Computed values

compound; symmetry; system; functional; remark; result; experiment
BiO3Sr; C2/c; tin replacing bismuth (site 2 of 2), substituted fraction x = 1/8; r2SCAN meta-GGA; -; "unit-cell parameter a 10.44 Å; length of lattice vector b 6.016 Å; c lattice constant 10.32 Å; mean dopant–neighbour distance over the 6 closest atoms 2.099 Å; relative change in mean atomic volume -1.782 %"; -
O3W; P-421m; iridium replacing tungsten, substituted fraction x = 1/8; HSE06 hybrid DFT; doubtful; calculated widest gap in the density of states around EF 1.262 eV; undoped O3W (monoclinic): band gap 2.6 eV (approximate value)
CdS; P1; neutral cadmium vacancy (site 3 of 6), 36-atom supercell, Cd-rich conditions; PET-OMAD-S (machine-learned potential); -; ΔEf 3.97 eV; -
F6KMnV; P312; (11-20) slab, film thickness 10.9 Å; HLE16; -; largest on-site spin moment 4.732 μB; -